[HISS] MnFe2Co [P-6m2], (11-20) surface, 4.9 Å film: magnetic moment = 3.00 μ_B/atom
[GGA-PBEsol] CoGa2 (001) [#63], thickness t = 22.4 Å: average DOS within approximately ±0.2 eV of the Fermi level = 0.467 states/eV per atom
[r²SCAN] Ni2AgIn2 (11-20) [#156], thickness t = 8.6 Å: surface energy σ = 1.10 J m-2
[GGA-PBEsol] V4Pd [Fmmm], (100) surface, 7.7 Å film: electron work function = 4.00 eV